According to DFT-r2SCAN, rock-salt scandium bismuthide (+1% strain along [111], no Poisson relaxation) has a density of states N(E) averaged over approximately EF ± 0.2 eV of 0.153 states/eV per atom, an avg. Fermi velocity vF of 6.230 10⁵ m/s, an E_strain of 0.450 meV/atom and a longitudinal stress in uniaxial tension (+) or compression (−) of 0.939 GPa.
According to DFT-PBEsol, W2CoTa (No. 216) (+2% (001) biaxial strain) (remark: not the ground state) has a density of states N(E) averaged over approximately EF ± 0.2 eV of 0.784 states/eV per atom, an avg. Fermi velocity vF of 2.723 10⁵ m/s, a near-EF spin polarization of 2.14 %, a highest spin moment of any atom of 1.243 μ_B, an E_strain of 12.02 meV/atom and a ⟨σ∥⟩ (tension positive) of 6.698 GPa.